DFT results

crystal & space group & case & functional & remark & result \\
\hline
HfSi (hafnium monosilicide) & Fm-3m & - & AM05 & - & density of states within about 0.4 eV of the Fermi level 0.285 states/eV per atom \\
TlGaSe2 & I4/mcm & (100) surface, 15.9 Å film & r²SCAN & - & ionization potential 6.02 eV \\
RhPd$_5$ & P4/mmm & (110)-oriented surface, t$_{film}$ = 7.7 Å & HSE06 & - & calculated band gap 0.00 eV \\
PtAg$_3$ & I4/mmm & (100)-oriented surface, t$_{film}$ = 4.0 Å & r2SCAN+SOC & - & density of states within about 0.2 eV of the Fermi level 0.452 states/eV per atom \\
VPd$_2$NiGe$_2$ & P-4m2 & neutral point defect $\mathrm{Pd_{V}}$, 24-atom supercell & optPBE-vdW & - & density of states within about 0.4 eV of the Fermi level 0.769 states/eV per atom; spin polarisation near the Fermi level -6.91 %; net spin moment of the cell 6.142 μB; largest spin moment on one atom 1.506 μB \\
RbVN$_2$ & Fd-3m & - & HSE06 & - & calculated widest gap near the Fermi level 1.313 eV; calculated gap between filled and empty levels 1.313 eV \\
Co$_{11}$Pb$_4$Si & Pm-3m & - & r²SCAN & doubtful: the cell and its end members may not have kept one structure & energy of mixing from Co11Si5 and Co11Pb5 in the Pm-3m structure 63.83 meV/atom \\
CaHf$_4$S$_8$ & R-3m & point defect $\mathrm{Nb_{Hf}}$ (site 1 of 2), 1/8 substitution & PBEsol & doubtful & substitution energy 1.51 eV \\
lonsdaleite germanium & - & point defect $\mathrm{Fe_{Ge}}$, 1/48 substitution & sX-LDA & doubtful & calculated widest gap near the Fermi level 0.652 eV; calculated gap between filled and empty levels 0.351 eV \\
LaIrAl & Pnma & (010) surface, 6.4 Å film & optPBE-vdW & - & calculated band gap 0.00 eV \\
HfTiMn4 & F-43m & V substituting for Ti, 1 in 4 & N12 & - & substitution energy 0.71 eV \\
ZrAu$_2$Al & P6$_3$/mmc & - & EAM (force field) & - & elastic constant C44 15.88 GPa; Poisson's ratio (Hill average) 0.432; longitudinal speed of sound in a polycrystal 3.297 km/s; transverse speed of sound in a polycrystal 1.144 km/s; elastic Debye temperature 142.1 K \\
CoPt$_2$Ni & Cm & point defect $\mathrm{Au_{Ni}}$ (site 3 of 3), 1/12 substitution & PBEsol & doubtful: it relaxed to a cell whose proportions differ from the given one's by over 8% & density of states within about 0.4 eV of the Fermi level 1.261 states/eV per atom; spin polarisation near the Fermi level -45.32 %; net spin moment of the cell 38.74 μB; largest spin moment on one atom 1.947 μB \\
WSTe & - & neutral point defect $\mathrm{W_{Te}}$ in a sheet, 48-atom supercell & LDA & - & net spin moment of the cell 2 μB; largest spin moment on one atom 1.179 μB \\
ordered In$_{0.75}$Al$_{0.25}$P$_{0.5}$As$_{0.5}$ & Amm2 & point defect $\mathrm{Ga_{In}}$ (site 2 of 2), 1/12 substitution & rev-vdW-DF2 & - & calculated widest gap near the Fermi level 0.479 eV; calculated gap between filled and empty levels 0.479 eV \\
Ru$_5$Rh & Cm & (010)-oriented surface, t$_{film}$ = 4.0 Å & HSE06 & - & density of states within about 0.2 eV of the Fermi level 0.844 states/eV per atom \\